Simulation summary

Formula & System & Theory & Remark & Vacuum level difference between the polar faces (positive minus negative) [eV] \\
\hline
unsupported (111) nanosheet comprising 5 cationic layers of orthorhombic Pca21-ZrO$_{2}$ & bulk P along [001], H$_{2}$O surface density of 2 per 46 Å² on each of the two faces & LDA on r2SCAN+rVV10 geometries & not checked against measurements; it may have no barrier to the lower form; sensitive to the arrangement of H; only metastable & -0.92 \\
(0001)-cut slab of B4 (wurtzite, P63mc) ZnO with 6 cationic layers and vacuum on both sides & 2×2 supercell, 1 Cl⁻ adsorbed on the positive surface and as many H⁺ on the negative surface per 36 Å² cell & r2SCAN+rVV10 & not checked against measurements; unsure, as the film's gap is nearly or fully closed in r2SCAN+rVV10; sensitive to the arrangement of H & -1.85 \\
a free-standing (011) film of 8 cation layers cut from polar orthorhombic (Pca21) Hf0.5Zr0.5O2 & polar axis c, Hf and Zr in alternate planes, at +1.5% biaxial strain, bare & r2SCAN+rVV10 & not checked against measurements; it may have no barrier to the lower form; only metastable & -1.64 \\